Computed values

At the DFT-r2SCAN level, a (0001) slab of Zr<sub>3</sub>Ta<sub>2</sub>Ga<sub>3</sub> intermetallic (P6<sub>3</sub>/mcm) shows a surface energy of 2.3 J/m2.
At the DFT-r2SCAN level, Nb<sub>6</sub>AuIn intermetallic (Pm-3) shows a formation energy of -0.1 eV/atom.
According to r2SCAN+rVV10, calcium (Ca) (Im-3m) has an elongation of the equilibrium shape of 1, a flatness of the equilibrium shape of 1, a share of the equilibrium shape on its main form of face of 46 %, a mean surface energy of the equilibrium shape of 0.574 J/m², a formation energy of a 5 nm particle of 0.206 eV per atom and a sphericity of the equilibrium shape of 0.97.
According to DFT-r2SCAN, AgMg2AlSe4 (I-42m) has a computed least direct gap of 2.47 eV.
At the DFT-r2SCAN level, the (110) surface of AcCu2Zn9 (I41/amd) shows a surface energy of 1.3 J/m2.
At the r2SCAN+U level, Zn2CoTeO6 (C2/c) shows a density of 5.97 g/cm³ and an energy above competing phases of -17 meV/atom.
According to DFT-r2SCAN, KGeIO<sub>6</sub> (P312) has a volume of 15 Å³/atom.
At the r2SCANh level, neutral V<sub>O</sub> in pyrochlore lutetium stannate (O-rich) shows a formation energy of 4.0 eV.
According to r2SCAN, against HSE06's band edges, As on Se's site in MgZn3Se4 (P-43m) has a defect's donor level, below the conduction-band bottom of 2.42 eV, a defect's acceptor level, above the valence-band top of 0.96 eV and a defect's deepest level, from the nearer band edge of 0.96 eV.
At the DFT-r2SCAN level, Ca<sub>2</sub>AuGa<sub>7</sub> intermetallic (P4mm) shows a volume of 20 Å³/atom.
According to DFT-r2SCAN, Mo<sub>3</sub>Rh<sub>4</sub> intermetallic (P2<sub>1</sub>/m) has a magnetic moment of 0.0 μB/atom.
According to DFT-HSE06, the neodymium yttrium chromium oxide Nd<sub>8</sub>YCr<sub>7</sub>O<sub>24</sub> (P-1) (remark: 4f moments left out) has a largest atomic moment of 2.44 μB, a magnetisation of 0.07 T and a lead of parallel spins over the best other order of -32 meV per magnetic atom.